Simulation summary

Q: What does HSE06 ΔSCF on r2SCAN geometries give for a Zn atom (neighbours O at 1.85, 1.90 and 1.94 Å; nearest metal Ga at 2.99 Å; 2.65 Å from the defect) at interstitial H (charge +1; as a hydroxyl; nearest metals Ga at 2.4 Å, Zn at 2.5 Å, Zn at 2.7 Å, Zn at 2.7 Å and Zn at 3.2 Å) in reduced-density amorphous InGaZnO₄ (ρ = 4.75 g cm⁻³) (remark: not checked against measurements; a learned potential made the glass; without the cell's charged background, about 0.2 eV higher per unit of positive charge)?
A: The core-level Zn 2p binding-energy shift (relative to its element's mean in the defect-free film) is 0.98 eV.

Q: What does HSE06 ΔSCF on r2SCAN geometries give for a Zn atom (neighbours O at 1.96, 2.02 and 2.08 Å; H at 1.68 Å; nearest metal Zn at 2.79 Å; 1.68 Å from the defect) at an O vacancy holding one H (charge +1; as H on metal; the missing O was bonded to 4 In and 1 Zn; nearest metals Zn at 1.9 Å, In at 2.4 Å, In at 2.6 Å, In at 2.8 Å and In at 2.8 Å) in amorphous In-Zn oxide (In:Zn = 5:1) (remark: not checked against measurements; a learned potential made the glass; without the cell's charged background, about 0.2 eV higher per unit of positive charge)?
A: The core-level Zn 2p binding-energy shift (relative to its element's mean in the defect-free film) is 0.51 eV.